Computed values

Formula  Space group  Case  Method  Remark  Result
clean Ru(0001) single-crystal surface  -  ordered monolayer of the thiol C12H10S (R-SH → RS* + ½ H2, R = biphenyl-4-yl)  optB88-vdW on rev-vdW-DF2 geometries  this kind of calculation missed its lab check  packing density with the lowest energy per molecule (out of 3.17, 3.97 and 4.54) 3.17 molecules/nm²
low-density amorphous InGaZnO4 (4.75 g/cm³)  -  O atom (bonded to 3 In; 3.65 Å from the defect) at an O vacancy (charge +2; the missing O was bonded to 3 In; nearest metals In at 2.4 Å, In at 2.6 Å, In at 2.9 Å, Zn at 3.1 Å and In at 4.0 Å)  HSE06 on r²SCAN geometries  such values missed their lab check; a learned potential made the glass; the sign means little, as η is near 1  quadrupole coupling C_Q of ¹⁷O 4.35 MHz
CHNH* dissociation to CNH* + H* on Si-terminated PtSi(011) (cell axes ordered b < a < c)  -  -  rev-vdW-DF2  not checked against measurements  reaction energy (each species adsorbed separately) 0.64 eV
gaseous Al(OEt)3⁻  -  doublet, anion of: triethoxoaluminium  ωB97X-D3(BJ)  -  Hirshfeld charge on the Al atom 0.24 e; Hirshfeld charge on each ethoxo ligand -0.41 e; Hirshfeld spin population on the Al atom 0.73; Hirshfeld spin population on each ethoxo ligand 0.09
zinc-blende SiGe  -  Rh dopant on a Si site (Rh_Si), ordered compound, not a random alloy, M_tot(q = 0) = 1 μB, M_tot(q = -1) = 0 μB  HISS  the same atoms are lower as another defect; such values missed their lab check  vertical emission energy if radiative (electron capture at charge 0) 0.22 eV; vertical photoionization energy (electron release from charge -1) 0.63 eV; vertical emission energy if radiative (hole capture at charge -1) 0.72 eV; vertical photoionization energy (hole release from charge 0) 1.13 eV
tetragonal polymorph of ZrO2 (P42/nmc) with 6.25% of its cation sites taken by Gd and 6.25% by Nb  -  0 GPa, Zr28Gd2Nb2O64 quasirandom supercell, single configuration  HSE06 hybrid DFT  not checked against measurements; 4f levels left out  calculated band gap (counting any defect levels) 4.99 eV
a-TiO2 with a surface OH coverage of 4.1 per nm²  -  reaction Ru(tmm)(CO)3 → Ru(tmm)(CO)2* + CO (Ru(tmm)(CO)3 = tricarbonyl(trimethylenemethane)ruthenium) at a full inhibitor layer of 3-hexyne (bound by hexyne + H* → C6H11*; 2.7 per nm²), less one molecule per cell,, simulation cell cross-section 1.46 nm²  optB88-vdW//r²SCAN+rVV10  not checked against measurements; an unconfirmed saddle; one patch of a glass that a learned potential made  transition-state energy (relative to the separated reactants) 0.70 eV; activation barrier (from the adsorbed state) 1.60 eV; shift of the transition-state energy by the inhibitor (inhibited less uninhibited surface, each at its best site) -0.02 eV
InAs (F-43m) at a substitutional Te doping level of 5.6×10²⁰ cm⁻³ (As-site dopant fraction x = 3.12%)  -  ordered neutral dopants, r2SCAN+rVV10 lattice parameters of the pristine host, spin-orbit coupling neglected  LAK on r²SCAN geometries  not checked against measurements  band velocity relative to the undoped band's (corrected for the array's band folding, at the Fermi surface) 1; spectral weight kept by the unfolded band (at the Fermi surface) 99 %; share of the band on Te (at the Fermi surface) 1.8 %; share of the band on the replaced atom before doping (at the Fermi surface) 1.2 %
interfacial Co at coincident Ru(0001)/w-AlN(000-1) (N-terminated)  -  most favorable segregation site, 1 solute per 0.76 nm², supercell with 4:3 surface cells, rotation angle 30°, in-plane strains in AlN of 0.5% and 0.5%  r2SCAN meta-GGA  an idealized interface, with no sites tried inside the AlN  shortest Co-Ru distance from the solute 2.51 Å; shortest Co-N distance from the solute 2.86 Å; shortest Co-Al distance from the solute 3.28 Å; Bader charge of the Co solute 0.35 e; Hirshfeld magnetic moment of the Co solute 1.82 μB; Voronoi volume of the Co solute 13.5 Å³
reaction Rh(acac)(CO)2* → Rh(CO)2* + acac* on Rh(111) precovered with 10.2 O per nm²  -  1.57 nm² cell, acac: acetylacetonate  optB88-vdW//rev-vdW-DF2  the same calculation in rev-vdW-DF2 missed its lab check on clean surfaces' barriers; a lower path may have been missed; any barrier to entering the layer is left out  energy of the transition state relative to the gas-phase reactant -0.56 eV
diffusion of the pair of substitutional S and a vacancy on Ni sites along the Σ3 (111)[1-10] symmetric tilt grain boundary in CsCl-type NiAl  -  -  DFT (PBEsol)  not checked against measurements; a lower path may exist  migration barrier (along [1-10]) 2.18 eV; migration barrier (along [11-2]) 2.18 eV; migration barrier in the easiest direction minus the bulk's -0.51 eV; migration barrier in the easiest direction minus the bulk's, plus the segregation energy -2.15 eV
quartz (silica)  P3221, No. 154  vacancy–Sn complex (V_O–Sn_Si), spin state with total moment 0 μB for defect charge +2 and 1 μB for defect charge +1  HSE06 hybrid DFT  it has rearranged away from the named sites; one charge is never the lowest (negative U); an unsure charge correction; such energies were too low in their lab check  vertical emission energy if radiative (electron capture at charge +2) 2.78 eV; vertical photoionization energy (electron release from charge +1) 7.75 eV; vertical emission energy if radiative (hole capture at charge +1) 0.07 eV; vertical photoionization energy (hole release from charge +2) 5.04 eV
molybdenum disilicide  I4/mmm, No. 139  glide on (110) with slip vector 1/2[1-11], interlayer gap 2.28 Å at the cut, equibiaxial compressive strain of 2% within the slip plane  RPBE on r²SCAN geometries  not checked against measurements  unstable stacking fault energy (also relaxed sideways) 2034 mJ/m²
magnesium oxide  Fm-3m, No. 225  Na–B complex (Na_Mg–B_Mg), charge 0, Cs symmetry, atom: the defect's B, with 3 O, 1 Na and 2 Mg as neighbours  r2SCAN meta-GGA  -  on-site force constant (stiffest axis, with all other atoms held) 44.4 eV/Å²; on-site force constant (middle axis, with all other atoms held) 37.1 eV/Å²; on-site force constant (softest axis, with all other atoms held) 17.2 eV/Å²
thermal ALD Mo on Mo(110), pulse sequence Mo(C6H6)2 → NH3 → H2  -  doses: 10 Pa for 2 s then 100 Pa for 10 s then 100 Pa for 10 s, with 5 s purges  a mean-field microkinetic model on optB88-vdW//rev-vdW-DF2 (worse than guessing on published processes)  this model missed its lab check; the model has no sink for the precursor's carbon, so any that stays limits growth; no growth of Mo, with solid C favoured; that may be false, as this functional puts deposition too far uphill; the precursor alone deposits more if its residues can form a compound; a gap in growth may be false, as a full layer can jam in the model  net Mo growth per cycle (400 °C) 0.047 atoms/nm²
a-Si2N2O  -  one Ne atom, passing through a ring of 7 Si, 6 N and 1 O at one periodic cell's bottleneck, centred 1.86 Å from the nearest atom of the undisturbed structure, closest contact 2.14 Å between Ne of the gas and O of the glass  r²SCAN+rVV10  not checked against measurements; a learned potential made the glass  barrier to permeation (highest point of the easiest path through the glass, relative to the free gas) 1.74 eV; barrier to diffusion (highest point of the easiest path through the glass, relative to the lowest site) 1.68 eV; zero-point correction to the barrier to permeation 0.04 eV
SrTiO3–LaScO3 perovskite superlattice with (111) orientation  -  monoclinic Pc, 1:1 cation planes per period, zero-stress geometry  r²SCAN+rVV10  not checked against measurements  mean bond length of Ti 1.962 Å; shortest bond of Ti 1.942 Å; effective coordination number of Ti 6; largest displacement of Ti from its ideal site 0.02 Å; largest displacement of O from its ideal site 0.46 Å
C2H5* dissociation into CH3CH* + H* on ScSi(010) (Sc/Si termination, c < a < b setting)  -  -  optB88-vdW//rev-vdW-DF2  not checked against measurements  reaction energy (each species adsorbed separately) 0.88 eV
gas-phase dissociation SiH2(NMe3)⁻ (in loosely held pieces) → SiH2⁻ + NMe3  -  -  ωB97M-V//ωB97X-D3(BJ)  not checked against measurements; the ion is at best metastable; a dipole-bound anion wouldn't show in this basis  dissociation energy at 0 K 0.18 eV
Si-Si bond cleavage by aqueous HF2⁻ in the Si(OSiH3)3-SiH3 cluster model of silicon beneath its native oxide  -  3 additional explicit water molecules, 1 M etchant, associative mechanism  ωB97M-V/SMD//B3LYP-D4  this method missed its lab check; B3LYP-D4 and ωB97M-V disagree, so the saddle may be misplaced  Gibbs energy barrier at 25 °C (largest rise from the reactants or any minimum reached first) 75.9 kJ/mol; log10 of the Eyring rate per bond in s⁻¹ (25 °C, 1 mol/L of etchant) -0.5; log10 of the second-order Eyring rate constant per bond in L mol⁻¹ s⁻¹ (25 °C, dilute limit) -0.5
gaseous SnH2(CF3)  -  name: dihydrido(trifluoromethyl)tin  binary-encounter-Bethe (BEB) theory on Hartree-Fock orbitals with an ωB97M-V threshold  not checked against measurements  total electron-impact ionization cross section at 70 eV 8.22 Å²; total electron-impact ionization cross section at 100 eV 8.32 Å²; total electron-impact ionization cross section at 200 eV 7.07 Å²; total electron-impact ionization cross section at 500 eV 4.43 Å²; total electron-impact ionization cross section at 1000 eV 2.77 Å²
perovskite BaTiO3 with 2 Nb substituting for Ti and 1 Ba vacancy per 8 formula units  -  lowest-energy configuration in the search, zero-stress geometry, symmetry Cm  r²SCAN+rVV10  not checked against measurements  effective coordination number of Nb 5.6; largest displacement of Nb from its ideal site 0.14 Å; mean bond length of Ti 1.945 Å; shortest bond of Ti 1.824 Å; effective coordination number of Ti 5; largest displacement of Ti from its ideal site 0.28 Å
Hf0.5Zr0.5O2 in the tetragonal P42/nmc structure with Ca replacing 3.12% of the cations, charge-balanced by vacancies on 1.56% of the O sites  -  epitaxial constraint: polar phase (111), biaxial strain +1%, orientation of lowest energy for this phase, 1 SQS, Zr16Hf15CaO63  r²SCAN+rVV10  -  mean Born effective charge of Ca 2.53 e; mean Born effective charge of Hf 5.23 e; mean Born effective charge of Zr 5.37 e; mean Born effective charge of O -2.65 e
5-layer stack of InSe in AbbA CaaC AbbA CaaC AbbA stacking  -  stacking listed bottom to top, anions in uppercase  DFT-LDA  not checked against measurements; the LDA lacks long-range dispersion  interlayer binding energy (per interface) 10.19 meV/Å²